Simulation summary

Q: What does r2SCAN+rVV10 give for the reaction Ru(dmbd)(CO)3 → Ru(dmbd)(CO)2* + CO* (Ru(dmbd)(CO)3 = tricarbonyl(2,3-dimethylbutadiene)ruthenium) at a full inhibitor layer of acetylacetone (enol) (bound by Hacac → C5H7O2* + ½ H2; 2.5 per nm²) on clean Ru(0001) (1.57 nm² surface unit cell) (remark: the inhibitors move aside, over an unknown barrier)?
A: The shorter reacting Ru–C bond distance at the saddle point is 1.99 Å, the max of the two reacting Ru-C distances at the TS is 2.58 Å and the distance between the two reacting ruthenium atoms at the transition state is 2.82 Å.